formula; theory; conduction band offset ΔEc (positive if lower in In2Se3-up) [eV]
1L-PdS2/1L-In2Se3-up; r2SCAN+rVV10 with HSE06 band edges; 1.33